DFT results

mBEEF predicts that Ti4GeN2 in Cmcm (remark: doubtful: it includes the strain energy of another functional's geometry) has a formation energy per atom of -1.34 eV/atom.

r2SCAN meta-GGA predicts that PtNi₂IrSc₂ in C2/c (+1.12% [001]/[010] shear strain) has a calculated band gap of 0.00 eV.

HSEsol predicts that SnSb₃ in R3̄m has a density of states within about 0.2 eV of the Fermi energy of 0.269 states/eV per atom.

mBEEF gives Au₂Co₂Ti₃Hf in Cm a density of states within about 0.4 eV of the Fermi energy of 0.760 states/eV per atom.

r2SCAN meta-GGA gives ordered In₀.₅Ga₀.₅F₃ in R3̄ a Hill shear modulus of 33.39 GPa, a Hill Young's modulus E_H of 75.34 GPa, an elastic stiffness constant C11 of 66.30 GPa, an elastic stiffness constant C12 of -9.44 GPa and an elastic stiffness constant C13 of 34.30 GPa.

MS1 predicts that Bi₂Ga₅AsSb₂ in I4̄m2 has an average volume per atom of 28.9 Å³ per atom.

GGA-PBEsol gives Rb₃SbTe₄ in I4̄3m an average volume per atom of 40.8 Å³ per atom.

DFT-LDA predicts that CoRhScGe in F4̄3m (P = 15 GPa) has a magnetic moment of 0.17 μB per atom.

GGA-PBEsol gives NbBi₂LiO₆ in R3 (R3-ordered, unlike-pair fraction 40%) (remark: doubtful: a label or description may not fit the structure that was computed) a strong-absorption onset (α = 10 μm⁻¹) of 2.828 eV, a R(589 nm) of 23.30 %, an index of refraction n for 589 nm light of 2.866, an absorption index k at 589 nm of 0.000, an index of refraction n for 193 nm light of 1.917 and an absorption index k at 193 nm of 1.785.

MACE-MPA-0 (machine-learned potential) predicts that Ta3NbW2Pt2 in Pmm2 has a K_0 of 247 GPa.

GGA-PBEsol gives SnAg₂Se₃ in Cmc2₁ (biaxially strained by -1.5% in the (001) plane) an average volume per atom of 26.6 Å³ per atom.

r2SCAN meta-GGA gives Ac₂OH₄ in R3̄m a K_0 of 81 GPa.